Calculated properties

uncharged aqueous species [Co(H2PO4)2(H2O)4], octahedral, quartet, ligand bound by 2 phosphoryl O, protonated at phosphoryl O ×4; ligand, in any protonation state: phosphate by B3LYP-D4/C-PCM with 12 explicit outer waters -> mean cobalt–phosphoryl oxygen bond length 2.122 Å, mean bond length ⟨Co–O_w⟩ 2.147 Å, number of H-bonds donated by the solute to the outer waters 8, count of accepted hydrogen bonds from outer-sphere water 7
[Co(H2PO4)(H2O)5]+ in aqueous media, octahedral, quartet, ligand bound by 1 phosphoryl O, protonated at phosphoryl O ×2; ligand, in any protonation state: phosphate by B3LYP-D4/C-PCM with 12 explicit outer waters -> mean cobalt–phosphoryl oxygen bond length 2.086 Å, mean bond length ⟨Co–O_w⟩ 2.152 Å, number of H-bonds donated by the solute to the outer waters 10, count of accepted hydrogen bonds from outer-sphere water 6